Calculated properties

[r²SCAN+rVV10] bare bixbyite Y2O3(111), Br atom (bonded to 3 Y of the surface) of reacted HBr (split into Br (on Y) and H (on O)), coverage 0.52 per nm² (remark: other products may be lower): shortest adsorbate–surface Br–Y distance = 3.02 Å, longest Br–Y(surf) bond length = 3.16 Å, height h above the top non-H atom of the adsorbate-free slab = 1.1 Å